{"compound": "As2 In2 S1 Te5", "space_group": "R3m", "system": "fixed Bi2As2STe5 cell", "method": "r2SCAN+rVV10", "average distance from each atom to its closest neighbor [Å]": 2.844, "mean first-shell distance ⟨R⟩ for the In site [Å]": 2.872}